DFT results

the barium nitridoborate (011) surface (space group P212121) (top layer Ba, then N, from the bulk band edges) was studied in HSE06, where its electron affinity χ equals -0.8 eV.